Calculated properties

Calculations on CsAlBr4 (Pnma) with r2SCAN+rVV10 yield an absolute value of the nuclear quadrupole coupling constant of aluminum of 1.16 MHz and a highest ν$_{NQR}$(Al) of 0.326 MHz.
With r2SCAN+rVV10, we obtain for BaIrGa (P4/nmm, no. 129) an absolute value of the nuclear quadrupole coupling constant of gallium of 3.13 MHz and a highest ν$_{NQR}$(Ga) of 1.57 MHz.
Calculations on Cs$_2$GaH$_3$P$_4$O$_{14}$ (P2$_1$/c, no. 14) with r2SCAN yield an absolute value of the nuclear quadrupole coupling constant of gallium of 5.45 MHz and a highest ν$_{NQR}$(Ga) of 2.82 MHz.
With r2SCAN, we obtain for Ca$_2$BiScO$_6$ (P2$_1$/c, no. 14) an absolute value of the nuclear quadrupole coupling constant of bismuth of 51.2 MHz, a highest ν$_{NQR}$(Bi) of 7.96 MHz, a zz component of the Sc electric-field-gradient tensor in its principal axis system of 0.83 ×10²¹ V/m², a η of the EFG at Sc of 0.68, an absolute value of the nuclear quadrupole coupling constant of scandium of 4.42 MHz and a highest ν$_{NQR}$(Sc) of 0.901 MHz.
With r2SCAN, we obtain for TiMnRhAl (I-4m2) an absolute value of the nuclear quadrupole coupling constant of aluminum of 1.33 MHz and a highest ν$_{NQR}$(Al) of 0.397 MHz.
Calculations on Zr$_2$CoCuGe$_2$ (P3m1, no. 156) with r2SCAN yield an absolute value of the nuclear quadrupole coupling constant of copper of 9.03 MHz and a highest ν$_{NQR}$(Cu) of 4.51 MHz.
With r2SCAN, we obtain for Ca$_2$Ni$_2$Rh (Immm, no. 71) an absolute value of the nuclear quadrupole coupling constant of nickel of 11.0 MHz, a highest ν$_{NQR}$(Ni) of 6.00 MHz, a zz component of the Rh electric-field-gradient tensor in its principal axis system of 3.32 ×10²¹ V/m² and a η of the EFG at Rh of 0.82.
Calculations on Rb$_2$MgPu$_2$Se$_6$ (C2/m, no. 12) with r2SCAN+rVV10 yield an absolute value of the nuclear quadrupole coupling constant of magnesium of 0.688 MHz and a highest ν$_{NQR}$(Mg) of 0.202 MHz.
With r2SCAN, we obtain for YZrSbO$_6$ (P-31c, no. 163) an absolute value of the nuclear quadrupole coupling constant of oxygen of 4.60 MHz and a highest ν$_{NQR}$(O) of 1.35 MHz.
With r2SCAN, we obtain for HfRuAl (P-62m, no. 189) an absolute value of the nuclear quadrupole coupling constant of aluminum of 4.81 MHz and a highest ν$_{NQR}$(Al) of 1.31 MHz.
Calculations on MgZr$_4$ (I4/m, no. 87) with r2SCAN yield an absolute value of the nuclear quadrupole coupling constant of zirconium of 9.97 MHz and a highest ν$_{NQR}$(Zr) of 2.93 MHz.
Calculations on MgV(CO$_3$)$_2$ (R-3, no. 148) with r2SCAN+U yield an absolute value of the nuclear quadrupole coupling constant of vanadium of 0.737 MHz, a highest ν$_{NQR}$(V) of 0.158 MHz, a zz component of the C electric-field-gradient tensor in its principal axis system of 3.00 ×10²¹ V/m², a η of the EFG at C of 0.00, a zz component of the O electric-field-gradient tensor in its principal axis system of 12.4 ×10²¹ V/m² and a η of the EFG at O of 0.89.
With r2SCAN+U, we obtain for Cu2AsPO7 (Cm) an absolute value of the nuclear quadrupole coupling constant of arsenic of 121 MHz, a highest ν$_{NQR}$(As) of 60.7 MHz, a zz component of the P electric-field-gradient tensor in its principal axis system of 5.32 ×10²¹ V/m² and a η of the EFG at P of 0.45.
Calculations on RaAgO2 (P4/mmm) with r2SCAN yield an absolute value of the nuclear quadrupole coupling constant of oxygen of 10.7 MHz and a highest ν$_{NQR}$(O) of 3.18 MHz.
Calculations on Ca$_4$Hg$_3$Sb (I4/mmm, no. 139) with r2SCAN yield an absolute value of the nuclear quadrupole coupling constant of antimony of 56.8 MHz and a highest ν$_{NQR}$(Sb) of 17.0 MHz.
With r2SCAN+U, we obtain for Mg$_{14}$ZnCrO$_{16}$ (Pmmm, no. 47) an absolute value of the nuclear quadrupole coupling constant of chromium of 31.7 MHz and a highest ν$_{NQR}$(Cr) of 17.7 MHz.